- parallel bilayer of Sb2Te3 in AbCaB AbCaB stacking, sites lettered from the bottom, anions in capitals: DFT-LDA (remark: not checked against measurements) energy relative to AbCaB CaBcA stacking 75.59 meV per unit cell, interlayer spacing between the facing atomic planes 2.902 Å, interlayer shear mode of rigid layers 10.8 cm-1, interlayer breathing mode of rigid layers 24.0 cm-1